Calculated properties

| crystal | symmetry | case | functional | remark | ¹²¹Sb nuclear quadrupole coupling constant [MHz] | η | Voronoi spin population of the atom [electrons] | s contribution to the site's PAW-sphere spin magnetisation [electrons] | atomic p spin population ρ_p (PAW sphere) [electrons] | d-projected spin magnetization within the atom's PAW sphere [electrons] |
|---|---|---|---|---|---|---|---|---|---|---|
| diamond-cubic Ge | Fd-3m | Sb on Ge's site next to a vacancy of Ge, at the measured lattice, charge -1, spin 1, about C3v symmetry, nucleus: Sb with 3 Ge at 2.66 Å, part of the defect, 3.36 Å from the atom with the most spin | HSE | the ground state is unsure; probably depends on the cell's size | 107 | 0.00 | 0.010 | -0.002 | -0.011 | 0.009 |